DFT results

When Cd3 Cl1 I2 P1 (space group Pm, no. 6) is calculated with AM05+SOC, the calculated band gap is 1.17 eV.